{"compound": "RbNaHgF₆", "space_group": "P312", "method": "WC", "calculated band gap [eV]": 0.00}
{"compound": "Mg4SSe2Te", "space_group": "P-4m2", "system": "+0.8% uniaxial strain along [110]", "method": "r²SCAN0", "calculated band gap [eV]": 3.80}
{"compound": "RbKAuAs", "space_group": "P2₁/m", "system": "under biaxial strain of -2.25% in the (010) plane", "method": "DSH", "calculated band gap [eV]": 2.03}
{"compound": "Sb₂Se₂Te", "space_group": "R3m", "system": "+2.4% strain along the [11̄00] axis, no transverse cell relaxation", "method": "LC-ωPBE", "calculated band gap [eV]": 4.47}
{"compound": "MgZrIrMn", "space_group": "F4̄3m", "method": "HSE06", "calculated band gap [eV]": 0.00}
{"compound": "Ti3TaIn2", "space_group": "P4/mmm", "system": "at 2.5 GPa", "method": "LDA (VWN)", "calculated band gap [eV]": 0.00}
{"compound": "Cd₂Hg₂SSeTe₂", "space_group": "Cmm2", "method": "HSE06", "calculated band gap [eV]": 0.58}
{"compound": "Cd₄SnTe₅", "space_group": "R3m", "method": "HSE06", "calculated band gap [eV]": 1.30}
{"compound": "ZrRhPdAu", "space_group": "Pmmm", "system": "uniaxial strain ε = -1.6% along [010]", "method": "GGA-PBEsol", "calculated band gap [eV]": 0.00}
{"compound": "CaLaCu", "space_group": "Cmcm", "system": "on the lattice of CaLaNi", "method": "r²SCAN+rVV10", "calculated band gap [eV]": 0.00}
{"compound": "TiMo₃", "space_group": "P4/mmm", "method": "rSCAN", "calculated band gap [eV]": 0.00}
{"compound": "RuRh3Pt4", "space_group": "P4/mmm", "system": "on the lattice of RuRh3Al4", "method": "HSE12", "calculated band gap [eV]": 0.00}